Simulation summary

[mTASK] K5H4F (R-3m, rhombohedral): theoretical lowest direct bandgap = 8.911 eV
[r²SCAN+SOC] Na2ThAs2 (P-3m1), +2.4% biaxial strain in the (11-20) plane: theoretical lowest direct bandgap = 1.774 eV